Computed values

Crystal & Symmetry & Case & Functional & Remark & Result \\
\hline
trigonal Mo₂RuAl₉ & P312 & - & GGA-PBEsol & - & elastic constant C33 259.6 GPa; elastic constant C44 94.77 GPa; Poisson's ratio (Hill average) 0.260; longitudinal speed of sound in a polycrystal 7.103 km/s; transverse speed of sound in a polycrystal 4.048 km/s; elastic Debye temperature 544.9 K \\
trigonal Cd₃ZnS₃Se & P3m1 & - & LDA & without LO-TO splitting & highest zone-center phonon frequency 333 cm⁻¹ \\
trigonal Sc₃Te₂Se & P3̄m1 & uniaxial ε_[0001] = -4.5%, ε_⊥ = 0 & rev-vdW-DF2 & - & density of states within about 0.2 eV of the Fermi level 0.693 states/eV per atom; energy relative to the unstrained cell 15.87 meV/atom; uniaxial stress, positive in tension -4.863 GPa \\
Cs2NaInI4 & P2/m & +1% biaxial strain in the (001) plane & MACE-MPA-0 (machine-learned potential) & - & volume 49.7 Å³ per atom \\
LaTeBr & P4/nmm & - & r²SCAN & - & theoretical band gap 0.91 eV \\
rhombohedral SiB & R3m & - & LDA & - & density of states within about 0.2 eV of the Fermi level 0.236 states/eV per atom; mean Fermi velocity 12.39 10⁵ m/s \\
ScCo2Sn & Fm-3m & +1.5% biaxial strain in the (001) plane & PET-OMat-S (machine-learned potential) & - & lowest optical phonon at the zone centre (negative if imaginary) 175.8 cm⁻¹ \\
tetragonal MnSnAl & P4₂/mmc & - & HSE & doubtful & formation energy 0.10 eV per atom \\